Simulation summary

| crystal | symmetry | case | functional | remark | result |
|---|---|---|---|---|---|
| MgCd3SSe3 | R3m | -1% biaxial strain in the (0001) plane | HSE | - | lattice constant a 4.223 Å; lattice constant c 42.13 Å; density 4.828 g/cm³; mean distance to the nearest neighbour 2.580 Å; shortest distance from Mg to its first shell of neighbours 2.575 Å; longest distance from Mg to its first shell of neighbours 2.577 Å |
| K6OSI2 | Fm-3m | - | MACE-MPA-0 (machine-learned potential) | - | lowest optical phonon at the zone centre (negative if imaginary) -43.80 cm⁻¹ |
| half-Heusler MgNiSb | F-43m | - | MACE-MPA-0 (machine-learned potential) | - | volume 19 Å³/atom |
| BeZn2CdS4 | P-42m | - | GGA-PBEsol | without LO-TO splitting | highest zone-center phonon frequency 491 cm-1 |
| LaBiAl2O6 | I4mm | - | r²SCAN+D3(BJ)-ATM | doubtful: the cell and its end members may not have kept one structure | energy of mixing from BiAlO3 and LaAlO3 in the P4mm structure 8.783 meV/atom |
| IrPtAl2 | P4/mmm | - | optPBE-vdW | - | elastic constant C13 160.4 GPa; elastic constant C33 274.8 GPa; elastic constant C44 86.40 GPa; Poisson's ratio (Hill average) 0.312; longitudinal speed of sound in a polycrystal 5.011 km/s; transverse speed of sound in a polycrystal 2.621 km/s |
| Lu4Ir2AgAuC2 | I4/mmm | +3.38% shear strain between [100] and [001] | HSE | - | density of states within about 0.2 eV of the Fermi level 0.209 states/eV per atom; energy relative to the unstrained cell 3.218 meV/atom; shear stress 1.672 GPa |
| SnNb4Ge5 | R3m | - | GGA-PBEsol | - | formation energy 0.0 eV/atom |